DFT results

transition-state theory on optB88-vdW//r2SCAN+rVV10 predicts that the reaction Mo(PhEt)2 → C16H19Mo* + H* (by C-H scission; Mo(PhEt)2 = bis(ethylbenzene)molybdenum) at a full inhibitor layer of aniline (bound by aniline → C6H6N* + ½ H2; 2.6 per nm²), less one molecule per cell, on bare Mo(110) slab (in-plane cell area 1.54 nm², pressure of the gas 10 Pa) (remark: not checked against measurements; a spectator ligand has slipped on or left its metal; with estimated vibrations) has an Arrhenius E_a of the reaction from the adsorbed state at 250 °C of 0.04 eV, a log10 of the forward rate constant from the adsorbed state (s⁻¹) at 250 °C of 12.7 and a log10(k_rev/s⁻¹) at 250 °C of 3.0.

transition-state theory on HSE06-D3(BJ)//r2SCAN+rVV10 predicts that the reaction O-H* + Ru(dmpd)2 → O-Ru(dmpd)* + Hdmpd (Ru(dmpd)2 = bis(2,4-dimethylpentadienyl)ruthenium) at a full inhibitor layer of (dimethylamino)trimethylsilane (bound by SiMe3(NMe2) + H* → SiC3H9* + C2H7N; 2.8 per nm²), less one molecule per cell, on a-SiO2 (4.1 OH/nm²) (in-plane cell area 1.45 nm², pressure of the gas 10 Pa) (remark: not checked against measurements; one patch of a glass that a learned potential made; the slab has a lower form; with estimated vibrations) has an Arrhenius E_a of the reaction from the adsorbed state at 250 °C of 1.57 eV, a log10 of the forward rate constant from the adsorbed state (s⁻¹) at 250 °C of -1.2, a log10(k_rev/s⁻¹) at 250 °C of 9.6 and a log10 of the reactive sticking probability at 250 °C of -13.4.

transition-state theory on ωB97M-V//r2SCAN+rVV10 gives the reaction N-H* + HfCp(OMe)3 → N-Hf(C5H5)(OMe)2* + MeOH (HfCp(OMe)3 = (cyclopentadienyl)trimethoxohafnium) at a full inhibitor layer of acetic acid (bound by AcOH + NH2* → C2H3O2* + NH3; 4.3 per nm²), less one molecule per cell, on a-Si3N4 with an areal density of 4.3 per nm² for NH2 and 4.3 per nm² for NH (in-plane cell area 1.16 nm², pressure of the gas 10 Pa) (remark: not checked against measurements; its edge-sharing tetrahedra may be unusually reactive; one patch of a glass that a learned potential made; the slab has a lower form; with estimated vibrations) an Arrhenius E_a of the reaction from the adsorbed state at 250 °C of 0.83 eV, a log10 of the forward rate constant from the adsorbed state (s⁻¹) at 250 °C of -0.1, a log10(k_rev/s⁻¹) at 250 °C of 10.1 and a log10 of the reactive sticking probability at 250 °C of -8.5.

transition-state theory on r2SCAN+rVV10 predicts that the reaction Ru(EtCp)2 → C14H17Ru* + H* (by C-H scission; Ru(EtCp)2 = bis(ethylcyclopentadienyl)ruthenium) at a full inhibitor layer of HCOOH (bound by HCOOH → CHO2* + ½ H2; 6.7 per nm²), less one molecule per cell, on bare Cu(111) slab (in-plane cell area 1.48 nm², pressure of the gas 10 Pa) (remark: not checked against measurements; an unconfirmed saddle; with estimated vibrations) has an Arrhenius E_a of the reaction from the adsorbed state at 250 °C of 1.53 eV, a log10(A / s⁻¹) for the reaction from the adsorbed state at 250 °C of 13.9, a log10 of the forward rate constant from the adsorbed state (s⁻¹) at 250 °C of -0.9, a log10(k_rev/s⁻¹) at 250 °C of 9.6 and a log10 of the reactive sticking probability at 250 °C of -10.9.

transition-state theory on r2SCAN+rVV10 gives the reaction O-H* + HBpin → O-B(pin)* + H2 (HBpin = pinacolborane) on a-Al2O3 (7.2 OH/nm²) (in-plane cell area 1.11 nm², pressure of the gas 10 Pa) (remark: this method missed its lab check on sticking probabilities; a higher saddle may lie on the way; includes a surface proton's move; one patch of a glass that a learned potential made; other bonds change too; the slab has a lower form) an Arrhenius E_a of the reaction from the adsorbed state at 250 °C of 0.73 eV, a log10(A / s⁻¹) for the reaction from the adsorbed state at 250 °C of 12.6 and a log10 of the forward rate constant from the adsorbed state (s⁻¹) at 250 °C of 5.6.

transition-state theory on optB88-vdW//r2SCAN+rVV10 predicts that the reaction benzotriazole → C6H5N3* (with its ring open) on bare Ru(0001) slab (in-plane cell area 1.01 nm², pressure of the gas 10 Pa) (remark: r2SCAN+rVV10 missed its lab check on sticking probabilities) has an Arrhenius E_a of the reaction from the adsorbed state at 250 °C of 0.09 eV, a log10 of the forward rate constant from the adsorbed state (s⁻¹) at 250 °C of 12.5, a log10(k_rev/s⁻¹) at 250 °C of -0.1 and a log10 of the reactive sticking probability at 250 °C of 0.0.

transition-state theory on r2SCAN+rVV10 gives the reaction MoCl5 → MoCl4* + Cl* at a full inhibitor layer of 1,2-ethanedithiol (bound by ethanedithiol → C2H4* + 2 S* + H2; 2.0 per nm²), less one molecule per cell, on bare W(110) slab (in-plane cell area 1.48 nm², pressure of the gas 10 Pa) (remark: not checked against measurements; the inhibitors move aside, over an unknown barrier; with estimated vibrations) an Arrhenius E_a of the reaction from the adsorbed state at 400 °C of 0.43 eV, a log10(A / s⁻¹) for the reaction from the adsorbed state at 400 °C of 13.2, a log10 of the forward rate constant from the adsorbed state (s⁻¹) at 400 °C of 10.0, a log10(k_rev/s⁻¹) at 400 °C of 3.3 and a log10 of the reactive sticking probability at 400 °C of 0.0.

transition-state theory on HSE06-D3(BJ)//r2SCAN+rVV10 predicts that the reaction C2H3O2* + H2 → AcOH + H* at a full inhibitor layer of acetic acid (bound by AcOH + OH* → C2H3O2* + H2O; 6.7 per nm²) on amorphous HfO2 with 6.7 OH per nm² (1.19 nm² cell, gas at 10 Pa) (remark: r2SCAN+rVV10 missed its lab check on layers' densities and losses; an approximate top, which may be no true saddle; an unconfirmed saddle; one patch of a glass that a learned potential made; with estimated vibrations) has an Arrhenius E_a of the reaction from the adsorbed state at 250 °C of 1.96 eV, a log10 of the forward rate constant from the adsorbed state (s⁻¹) at 250 °C of -7.4, a log10(k_rev/s⁻¹) at 250 °C of 10.9 and a log10 of the reactive sticking probability at 250 °C of -19.9.

transition-state theory on r2SCAN+rVV10 gives the reaction O-[C6H11]* + Ru(EtCp)2 → O-Ru(EtCp)* + [C6H11]EtCp (Ru(EtCp)2 = bis(ethylcyclopentadienyl)ruthenium) at a full inhibitor layer of 3-hexyne (bound by hexyne + H* → C6H11*; 2.7 per nm²) on amorphous TiO2 with 4.1 OH per nm² (1.46 nm² cell, gas at 10 Pa) (remark: not checked against measurements; a higher saddle may lie on the way; an unconfirmed saddle; one patch of a glass that a learned potential made; with estimated vibrations) an Arrhenius E_a of the reaction from the adsorbed state at 250 °C of 3.09 eV, a log10(A / s⁻¹) for the reaction from the adsorbed state at 250 °C of 12.7, a log10 of the forward rate constant from the adsorbed state (s⁻¹) at 250 °C of -17.1, a log10(k_rev/s⁻¹) at 250 °C of -2.5 and a log10 of the reactive sticking probability at 250 °C of -29.8.

transition-state theory on rev-vdW-DF2//r2SCAN+rVV10 gives the reaction Ru(chd)(CO)3 → Ru(chd)(CO)2* + CO* (Ru(chd)(CO)3 = tricarbonyl(1,3-cyclohexadiene)ruthenium) at a full inhibitor layer of acetic acid (bound by AcOH → C2H3O2* + ½ H2; 5.6 per nm²), less one molecule per cell, on bare TiN(100) slab (in-plane cell area 1.78 nm², pressure of the gas 10 Pa) (remark: not checked against measurements; from a constrained structure, not a true saddle; with estimated vibrations) an Arrhenius E_a of the reaction from the adsorbed state at 250 °C of 1.59 eV, a log10 of the forward rate constant from the adsorbed state (s⁻¹) at 250 °C of -2.2 and a log10(forward TOF / s⁻¹) at 250 °C, without the back reaction of -8.0.

transition-state theory on r2SCAN+rVV10 predicts that the reaction O-H* + Ru(EtCp)(NC4H4) → O-Ru(EtCp)* + pyrrole (Ru(EtCp)(NC4H4) = (ethylcyclopentadienyl)(pyrrolyl)ruthenium) on amorphous Ta2O5 with 4.7 OH per nm² (1.27 nm² cell, gas at 10 Pa) (remark: this method missed its lab check on sticking probabilities; a lower path may exist; one patch of a glass that a learned potential made; the slab has a lower form) has an Arrhenius E_a of the reaction from the adsorbed state at 250 °C of 1.23 eV, a log10(A / s⁻¹) for the reaction from the adsorbed state at 250 °C of 13.0, a log10 of the forward rate constant from the adsorbed state (s⁻¹) at 250 °C of 1.2, a log10(k_rev/s⁻¹) at 250 °C of 9.5 and a log10 of the reactive sticking probability at 250 °C of -1.0.